α-cristobalite SiO2(101) with 4.9 single silanols per nm², band of the Mo-O stretch of O bonded to Mo and Si (mixed with the Si-O stretch of O bonded to Mo and Si; one mode per cell) at the reacting site after the step O-MoCl4* + H2O + H2O → O-MoCl3(OH)* + HCl + H2O (earlier: MoCl5 binds at O-H and loses Cl as HCl), 1.6 nm² cell; DFT (PBEsol) (remark: the product may have lower forms); mean length of the stretching bonds: 1.797 Å